r2SCAN+D3(BJ)-ATM run on Hf2SnS4Se2 (space group P-3m1), Te incorporated on the Se sublattice (Te_{Se}), 1 in 8 finished: ΔE_sub = 0.78 eV